First-principles data

compound	space group	functional	result
orthorhombic Ba<sub>2</sub>LaInO<sub>5</sub>	Cmc2<sub>1</sub>, no. 36	DFT-r2SCAN	Ba 5p orbital occupancy per atom 5.9; centroid of the occupied Ba 5p PDOS (E<sub>VBM</sub> = 0) -10.63 eV; La 5d orbital occupancy per atom 1.3; centroid of the occupied La 5d PDOS (E<sub>VBM</sub> = 0) -1.67 eV; La 4f orbital occupancy per atom 0.3; centroid of the occupied La 4f PDOS (E<sub>VBM</sub> = 0) -0.78 eV
triclinic AuTe2S	P-1	r²SCAN+rVV10	S 3p orbital occupancy per atom 4.5; occupied S 3p band center relative to the Fermi level -3.02 eV
rhombohedral Ac<sub>6</sub>BiO<sub>12</sub>	R-3, no. 148	DFT-r2SCAN	Ac 5f orbital occupancy per atom 0.4; occupied Ac 5f band center relative to the Fermi level -1.20 eV; O 2p orbital occupancy per atom 4.8; occupied O 2p band center relative to the Fermi level -1.27 eV
hexagonal BaGa<sub>2</sub>Sn<sub>3</sub>	P6/mmm, no. 191	DFT-r2SCAN	Ba 5p orbital occupancy per atom 6.0; occupied Ba 5p band center relative to the Fermi level -14.56 eV; Ga 4s orbital occupancy per atom 1.5; occupied Ga 4s band center relative to the Fermi level -5.44 eV; Ga 4p orbital occupancy per atom 2.0; occupied Ga 4p band center relative to the Fermi level -3.75 eV
tetragonal FeIr<sub>3</sub>Al<sub>2</sub>	P4/mmm, no. 123	DFT-r2SCAN	Fe 3d orbital occupancy per atom 6.4; occupied Fe 3d band center relative to the Fermi level -4.18 eV; Ir 5d orbital occupancy per atom 8.2; occupied Ir 5d band center relative to the Fermi level -3.82 eV; Al 3p orbital occupancy per atom 2.2; occupied Al 3p band center relative to the Fermi level -5.37 eV
monoclinic VSbO<sub>2</sub>	C2/m, no. 12	r²SCAN+U	V 3d orbital occupancy per atom 3.2; occupied V 3d band center relative to the Fermi level -2.74 eV; Sb 5s orbital occupancy per atom 1.8; occupied Sb 5s band center relative to the Fermi level -8.84 eV; Sb 5p orbital occupancy per atom 2.4; occupied Sb 5p band center relative to the Fermi level -4.54 eV
Sr3Ag2In9	Immm	DFT-r2SCAN	Ag 4d orbital occupancy per atom 9.8; occupied Ag 4d band center relative to the Fermi level -5.15 eV; In 5s orbital occupancy per atom 1.2; occupied In 5s band center relative to the Fermi level -5.86 eV; In 5p orbital occupancy per atom 2.4; occupied In 5p band center relative to the Fermi level -2.77 eV
triclinic Gd<sub>3</sub>(BO<sub>3</sub>)S<sub>3</sub>	P-1, no. 2	DFT-r2SCAN	Gd 5d orbital occupancy per atom 1.5; centroid of the occupied Gd 5d PDOS (E<sub>VBM</sub> = 0) -3.64 eV; Gd 4f orbital occupancy per atom 7.1; centroid of the occupied Gd 4f PDOS (E<sub>VBM</sub> = 0) -4.23 eV; B 2p orbital occupancy per atom 1.0; centroid of the occupied B 2p PDOS (E<sub>VBM</sub> = 0) -6.19 eV
trigonal RbKNiH<sub>6</sub>	P3m1, no. 156	r²SCAN+rVV10	H 1s orbital occupancy per atom 1.3; centroid of the occupied H 1s PDOS (E<sub>VBM</sub> = 0) -1.42 eV
orthorhombic AgTaO<sub>3</sub>	-	DFT-r2SCAN	Ag 4d orbital occupancy per atom 9.9; centroid of the occupied Ag 4d PDOS (E<sub>VBM</sub> = 0) -1.36 eV; Ta 5d orbital occupancy per atom 2.3; centroid of the occupied Ta 5d PDOS (E<sub>VBM</sub> = 0) -4.68 eV; O 2p orbital occupancy per atom 5.0; centroid of the occupied O 2p PDOS (E<sub>VBM</sub> = 0) -3.23 eV
NaScP2O7	P21/c	DFT-r2SCAN	Sc 3d orbital occupancy per atom 1.1; centroid of the occupied Sc 3d PDOS (E<sub>VBM</sub> = 0) -3.37 eV; P 3p orbital occupancy per atom 1.1; centroid of the occupied P 3p PDOS (E<sub>VBM</sub> = 0) -5.04 eV; O 2p orbital occupancy per atom 5.0; centroid of the occupied O 2p PDOS (E<sub>VBM</sub> = 0) -2.64 eV
C12H8Cl3NO2S	P-1	r²SCAN+rVV10	N 2p orbital occupancy per atom 3.8; centroid of the occupied N 2p PDOS (E<sub>VBM</sub> = 0) -5.62 eV; S 3p orbital occupancy per atom 1.5; centroid of the occupied S 3p PDOS (E<sub>VBM</sub> = 0) -7.81 eV; Cl 3p orbital occupancy per atom 5.1; centroid of the occupied Cl 3p PDOS (E<sub>VBM</sub> = 0) -3.24 eV
tetragonal BaCu<sub>2</sub>GaSe<sub>4</sub>	I-42m, no. 121	DFT-r2SCAN	Ga 4p orbital occupancy per atom 1.8; Se 4p orbital occupancy per atom 4.8; occupied Se 4p band center relative to the Fermi level -2.76 eV
monoclinic TlGeSbSe<sub>3</sub>	P2<sub>1</sub>/m, no. 11	r²SCAN+rVV10	Tl 6s orbital occupancy per atom 1.9; centroid of the occupied Tl 6s PDOS (E<sub>VBM</sub> = 0) -5.17 eV; Tl 6p orbital occupancy per atom 1.0; Ge 4s orbital occupancy per atom 1.7; centroid of the occupied Ge 4s PDOS (E<sub>VBM</sub> = 0) -7.45 eV; Ge 4p orbital occupancy per atom 2.2
hexagonal Y<sub>3</sub>ZnAl<sub>3</sub>Sn<sub>2</sub>	P-62m, no. 189	DFT-r2SCAN	Y 4d orbital occupancy per atom 2.3; occupied Y 4d band center relative to the Fermi level -2.33 eV; Zn 3d orbital occupancy per atom 9.9; occupied Zn 3d band center relative to the Fermi level -8.04 eV; Al 3p orbital occupancy per atom 2.3; occupied Al 3p band center relative to the Fermi level -3.42 eV
triclinic MnGeO	P1, no. 1	DFT-r2SCAN	Mn 3d orbital occupancy per atom 5.3; occupied Mn 3d band center relative to the Fermi level -3.10 eV; Ge 4s orbital occupancy per atom 1.6; occupied Ge 4s band center relative to the Fermi level -7.84 eV; Ge 4p orbital occupancy per atom 2.4; occupied Ge 4p band center relative to the Fermi level -3.59 eV
tetragonal La<sub>2</sub>ZnGa<sub>7</sub>	P-4m2, no. 115	DFT-r2SCAN	Ga 4s orbital occupancy per atom 1.0; occupied Ga 4s band center relative to the Fermi level -7.15 eV; Ga 4p orbital occupancy per atom 2.2; occupied Ga 4p band center relative to the Fermi level -3.75 eV
hexagonal Zr<sub>3</sub>Ta<sub>2</sub>Ga<sub>3</sub>	P6<sub>3</sub>/mcm, no. 193	DFT-r2SCAN	Ga 4p orbital occupancy per atom 2.5; occupied Ga 4p band center relative to the Fermi level -2.15 eV
trigonal WMo<sub>3</sub>Te<sub>2</sub>Se<sub>6</sub>	P3m1, no. 156	r²SCAN+rVV10	Te 5p orbital occupancy per atom 4.0; centroid of the occupied Te 5p PDOS (E<sub>VBM</sub> = 0) -3.26 eV; Se 4p orbital occupancy per atom 4.2; centroid of the occupied Se 4p PDOS (E<sub>VBM</sub> = 0) -3.87 eV
Ag7S2ClF2	Imm2	DFT-r2SCAN	Ag 4d orbital occupancy per atom 9.8; centroid of the occupied Ag 4d PDOS (E<sub>VBM</sub> = 0) -3.09 eV; S 3p orbital occupancy per atom 4.9; centroid of the occupied S 3p PDOS (E<sub>VBM</sub> = 0) -3.36 eV; Cl 3p orbital occupancy per atom 5.7; centroid of the occupied Cl 3p PDOS (E<sub>VBM</sub> = 0) -2.71 eV
orthorhombic RbPbNpO<sub>6</sub>	Imma, no. 74	DFT-r2SCAN	Rb 4p orbital occupancy per atom 6.0; centroid of the occupied Rb 4p PDOS (E<sub>VBM</sub> = 0) -9.35 eV; Pb 6s orbital occupancy per atom 1.0; centroid of the occupied Pb 6s PDOS (E<sub>VBM</sub> = 0) -6.87 eV; Pb 6p orbital occupancy per atom 0.8; centroid of the occupied Pb 6p PDOS (E<sub>VBM</sub> = 0) -3.46 eV
hexagonal Y<sub>3</sub>Mg<sub>3</sub>IrPtCu	P-6, no. 174	DFT-r2SCAN	Cu 3d orbital occupancy per atom 9.8; occupied Cu 3d band center relative to the Fermi level -3.27 eV
orthorhombic Mn<sub>2</sub>ZnN	Cmcm, no. 63	DFT-r2SCAN	Mn 3d orbital occupancy per atom 5.5; occupied Mn 3d band center relative to the Fermi level -3.25 eV; Zn 3d orbital occupancy per atom 10; occupied Zn 3d band center relative to the Fermi level -7.72 eV; N 2p orbital occupancy per atom 4.4; occupied N 2p band center relative to the Fermi level -5.67 eV
tetragonal CsRbFeF<sub>6</sub>	I-4m2, no. 119	r²SCAN+U	Cs 5p orbital occupancy per atom 6.0; centroid of the occupied Cs 5p PDOS (E<sub>VBM</sub> = 0) -5.03 eV; Rb 4p orbital occupancy per atom 6.0; centroid of the occupied Rb 4p PDOS (E<sub>VBM</sub> = 0) -8.03 eV; Fe 3d orbital occupancy per atom 5.4; centroid of the occupied Fe 3d PDOS (E<sub>VBM</sub> = 0) -5.91 eV
tetragonal VPd<sub>5</sub>Cu<sub>2</sub>	I4/mmm, no. 139	DFT-r2SCAN	V 3d orbital occupancy per atom 3.6; occupied V 3d band center relative to the Fermi level -2.06 eV; Pd 4d orbital occupancy per atom 9.4; occupied Pd 4d band center relative to the Fermi level -2.99 eV; Cu 3d orbital occupancy per atom 9.8; occupied Cu 3d band center relative to the Fermi level -2.24 eV
C4H5EuN2O7S	P21/c	r²SCAN+rVV10	S 3p orbital occupancy per atom 1.2; occupied S 3p band center relative to the Fermi level -6.83 eV
Sr2GdRuO6	P21/c	DFT-r2SCAN	Gd 5d orbital occupancy per atom 1.3; centroid of the occupied Gd 5d PDOS (E<sub>VBM</sub> = 0) -3.04 eV; Gd 4f orbital occupancy per atom 7.1; centroid of the occupied Gd 4f PDOS (E<sub>VBM</sub> = 0) -2.47 eV; Ru 4d orbital occupancy per atom 5.5; centroid of the occupied Ru 4d PDOS (E<sub>VBM</sub> = 0) -4.14 eV
Mg2Pd9Sb	P4/mmm	DFT-r2SCAN	Pd 4d orbital occupancy per atom 9.4; occupied Pd 4d band center relative to the Fermi level -2.60 eV; Sb 5s orbital occupancy per atom 1.6; occupied Sb 5s band center relative to the Fermi level -9.61 eV; Sb 5p orbital occupancy per atom 3.0; occupied Sb 5p band center relative to the Fermi level -4.87 eV
CaCu5-type LaCo<sub>5</sub>	P6/mmm, no. 191	DFT-r2SCAN	La 5d orbital occupancy per atom 2.6; occupied La 5d band center relative to the Fermi level -2.96 eV; La 4f orbital occupancy per atom 0.2; occupied La 4f band center relative to the Fermi level -2.11 eV; Co 3d orbital occupancy per atom 7.7; occupied Co 3d band center relative to the Fermi level -2.77 eV
Ag6MnF12	R-3	r²SCAN+U	Ag 4d orbital occupancy per atom 9.7; occupied Ag 4d band center relative to the Fermi level -1.77 eV; Mn 3d orbital occupancy per atom 4.6; occupied Mn 3d band center relative to the Fermi level -5.60 eV; F 2p orbital occupancy per atom 5.6; occupied F 2p band center relative to the Fermi level -4.42 eV
monoclinic C<sub>14</sub>H<sub>15</sub>BrN<sub>2</sub>O	P2<sub>1</sub>, no. 4	r²SCAN+rVV10	N 2p orbital occupancy per atom 3.5; centroid of the occupied N 2p PDOS (E<sub>VBM</sub> = 0) -3.51 eV; Br 4p orbital occupancy per atom 5.0; centroid of the occupied Br 4p PDOS (E<sub>VBM</sub> = 0) -2.29 eV
orthorhombic Tl<sub>2</sub>TiO<sub>3</sub>	Pnma, no. 62	DFT-r2SCAN	Tl 6s orbital occupancy per atom 1.7; centroid of the occupied Tl 6s PDOS (E<sub>VBM</sub> = 0) -3.41 eV; Tl 6p orbital occupancy per atom 0.7; centroid of the occupied Tl 6p PDOS (E<sub>VBM</sub> = 0) -2.71 eV; Ti 3d orbital occupancy per atom 2.0; centroid of the occupied Ti 3d PDOS (E<sub>VBM</sub> = 0) -3.28 eV